Computed values

Compound; Space group; System; Method; Total magnetic moment per atom [μB per atom]
Co5Pd; P-3m1; -; DFT-r2SCAN; 1.54
NbCoCu; Imma, #74; -2.4% uniaxial strain along [001]; DFT-r2SCAN; 0.74